{"formula": "LaMoBO6", "sg": "P21", "xc": "r2SCAN shifted to the HSE06 gap", "nb(589 nm)": 2.04, "refractive index at 589 nm at 17° to the c axis": 2.05, "n(589 nm) at 25° from the a axis": 2.06}
{"formula": "HgUO4", "sg": "Cmmm", "xc": "r2SCAN+rVV10 shifted to the HSE06 gap", "na(589 nm)": 2.12, "nb(589 nm)": 2.22, "index of refraction for c-polarized light (589 nm)": 2.20}
{"formula": "NaAgRe2O8", "sg": "C2/m", "xc": "r2SCAN+rVV10 shifted to the HSE06 gap", "n(589 nm) nearly ⊥ ab": 1.95, "nb(589 nm)": 2.08, "n(589 nm) at 3° from the a axis": 2.13}
{"formula": "ScCr(BO3)2", "sg": "R-3", "xc": "r2SCAN+U shifted to the HSE06 gap", "n(E ⊥ c) at 589 nm": 1.95, "index of refraction for c-polarized light (589 nm)": 1.87}
{"formula": "AgZnPS4", "sg": "I-4", "xc": "r2SCAN shifted to the HSE06 gap", "n(E ⊥ c) at 589 nm": 2.43, "index of refraction for c-polarized light (589 nm)": 2.38}
{"formula": "TlInPaBr6", "sg": "P-31c", "xc": "r2SCAN+rVV10 shifted to the HSE06 gap", "n(E ⊥ c) at 589 nm": 1.93, "index of refraction for c-polarized light (589 nm)": 1.86}
{"formula": "Fr4VS4", "sg": "P42/nmc", "xc": "r2SCAN+rVV10 shifted to the HSE06 gap", "n(E ⊥ c) at 589 nm": 2.01, "index of refraction for c-polarized light (589 nm)": 1.84}
{"formula": "I2Cl", "sg": "C2", "xc": "r2SCAN+rVV10 shifted to the HSE06 gap", "refractive index along a* (λ = 589 nm)": 2.14, "nb(589 nm)": 2.92, "index of refraction for c-polarized light (589 nm)": 3.73}